rhombohedral LAO, N on the O site, net magnetization 1 μB (q = 0), 0 μB (q = -1) / HISS (remark: such barriers missed their lab check, and real ones can be far lower) / classical thermal barrier for electron capture from the 1D configuration-coordinate model, starting charge state 0 1.23 eV / ΔE_b for e⁻ capture (Marcus), initial charge state 0 1.28 eV / hole capture barrier from Marcus theory (initial charge state -1) 0.47 eV